We ran HISS on substitutional C on an O site near the amorphous HfO₂/amorphous In₂O₃ interface (6.4 Å into the amorphous In2O3 from interface 1) (remark: one site in one model; a metastable level in HSE06; includes a wider rearrangement of the stack; an unsure charge correction; the same calculation in HSE06 missed its lab check) and found that its (+5/+4) charge transition level above the a-In₂O₃ VBM is 1.66 eV. We ran RPBE on r2SCAN geometries on dissolved Ca in NbSi2 in P6222 (rich limits set by the pure elements or spontaneous vacancies, ignoring other compounds) (remark: the same calculation in r2SCAN missed its lab check) and found that its Nb-rich equilibrium activation enthalpy of diffusion via V_Si, with its most stable site as the zero of energy is 1.94 eV and its Si-rich equilibrium activation enthalpy of diffusion via V_Si, with its most stable site as the zero of energy is 4.55 eV. We ran DFT-HSE06 on a defect pair of Cl on the O site and F on the O site (Cl(O)–F(O)) in monoclinic ZrO₂ in P2₁/c (charge -1, spin 1/2, on the O site with 3 Zr at a mean 2.09 Å and the O site with 3 Zr at a mean 2.09 Å, about C1 symmetry, nucleus: Zr with 7 O at 2.06 to 2.29 Å, 3.26 Å from the atom with the most spin) (remark: hardly checked against measurements for such a metal; this charge is never the stable one; the orbital term is left out, and may be large; the isotropic part lacks core polarization) and found that its axial hyperfine parameter b of ⁹¹Zr (defined by A∥ = a + 2b) is -2.23 MHz. When gaseous AlHF2 (name: difluorohydridoaluminium) is calculated with binary-encounter-Bethe (BEB) theory on G0W0 levels//ωB97X-D3(BJ) (remark: not checked against measurements), the rate coefficient for ionization by electron impact (Maxwell–Boltzmann distribution, k_BT_e = 2 eV) is 2.4e-17 m³/s, the rate coefficient for ionization by electron impact (Maxwell–Boltzmann distribution, k_BT_e = 3 eV) is 3.5e-16 m³/s, the rate coefficient for ionization by electron impact (Maxwell–Boltzmann distribution, k_BT_e = 5 eV) is 3.6e-15 m³/s and the rate coefficient for ionization by electron impact (Maxwell–Boltzmann distribution, k_BT_e = 10 eV) is 2.5e-14 m³/s.